DFT results

Crystal & Space group & experimental value & Method & E$_{form}$ [eV atom⁻¹] \\
\hline
Ba4Ga2HfTeO12 & R-3m & - & HSEsol & -2.6 \\
As$_4$BBeFe$_8$ & I422, tetragonal & - & r²SCAN & -0.1 \\
PtRuP8F24 & P-42m & - & HSE06+D3 & -2.4 \\
GeIrRb & P4/nmm, tetragonal & - & r²SCAN & -0.3 \\
As$_{12}$H$_{14}$Mn$_{13}$O$_{38}$ & P$\bar{1}$, triclinic & - & r2SCAN+U+rVV10 & -1.5 \\
Al$_3$Au$_2$Sn & R$\bar{3}$m, rhombohedral & - & r²SCAN & -0.3 \\
As$_6$Cs$_4$Ni$_3$Ta$_3$ & C222, orthorhombic & - & r2SCAN+rVV10 & -0.5 \\
Al$_2$Ga$_8$Mg$_3$P$_{16}$Sn$_3$ & Pmn2$_1$, orthorhombic & - & r²SCAN & -0.5 \\
β-gallium selenide & - & GaSe (phase not stated): formation enthalpy -146.4 kJ/mol (298 K) & r2SCAN+rVV10 & -0.7 \\
CsHf$_3$ScSe$_8$ & P$\bar{3}$m1, trigonal & - & r2SCAN+rVV10 & -1.7 \\
Na26Li2Mg24RhBi25 & P2 & - & r2SCAN+rVV10 & -0.5 \\
Ba12Sr4Ca7Mo8O45(BO3) & P1 & - & HSE & -2.7 \\
Ti3Co4Be7Si & Immm & - & r²SCAN & -0.4 \\
Fe$_3$Pd$_{13}$ & Amm2, orthorhombic & - & r²SCAN & -0.1 \\
Li$_3$YI$_6$ (lithium yttrium iodide) & C2, monoclinic & - & r²SCAN & -1.5 \\
Li4CaLaSbTe2Se & P3m1 & - & r2SCAN+rVV10 & -1.4 \\
Be$_4$N$_4$Th & I4$_1$/amd, tetragonal & - & r²SCAN & -1.3 \\
Cd2SiS4 & I-42m & - & r2SCAN+rVV10 & -0.8 \\
C$_{13}$O$_2$Sr$_2$ & P321, trigonal & - & r2SCAN+rVV10 & -0.6 \\
LiSr2Nb5O10 & Cmc21 & - & r²SCAN & -2.8 \\
TiO2 & C2/m & TiO2 (rutile, P42/mnm): formation enthalpy -945 kJ/mol (298.15 K) & GGA-PBEsol & -3.1 \\
In$_{11}$O$_{26}$Rb$_{12}$Sc$_3$ & R3, rhombohedral & - & r²SCAN & -2.0 \\
K$_2$Si$_2$O$_5$ (potassium disilicate) & I4/mcm, tetragonal & K2Si2O5 (monoclinic, Cc): formation enthalpy -2508.7 kJ/mol (298 K) & r²SCAN & -2.6 \\
Hg$_7$Pd$_3$ & P2$_1$/m, monoclinic & - & r²SCAN & -0.1 \\
BaNd2Sc2O7 & P42/mnm & - & r²SCAN & -3.7 \\
CaHg2Cd3F12 & Pmm2 & - & r2SCAN+rVV10 & -2.5 \\
RbNa2Sc2InO6 & P63/mmc & - & HSE & -2.5 \\
Nb$_2$O$_{19}$P$_3$TaTi$_2$ & P2/c, monoclinic & - & r²SCAN & -2.8 \\
AuNi$_{12}$VZn$_2$ & I4/mmm, tetragonal & - & r²SCAN & -0.1 \\
CuLiO$_2$ & Pnnm, orthorhombic & - & r²SCAN & -1.2 \\
LuBi3O6 & P1 & - & r2SCAN+U & -2.0 \\
Ta2W2As & P4mm & - & r²SCAN & -0.2 \\